First-principles data

amorphous ZrO2 on amorphous Al2O3, model's 3 Zr atoms bonded to eight O in the amorphous ZrO2 in a stack by PBEsol on HSE06 geometries (remark: atoms' shifts narrowly missed their lab check; one small model of the interface) → avg. initial-state Zr 3d CLS vs. mean BE in the a-ZrO2 interior 0.22 eV, lowest initial-state Zr 3d BE shift with respect to the average line position inside the a-ZrO2 0.07 eV, maximum initial-state Zr 3d core-level shift relative to the mean line inside the amorphous ZrO2 0.36 eV